First-principles data

hcp Ag in P6_3/mmc, P = 1.5 GPa | PBEsol | room-temperature resistivity: 1.9 μΩ·cm [measured: Ag (fcc, Fm-3m) at ambient pressure: resistivity 1.62 μΩ cm (293 K)]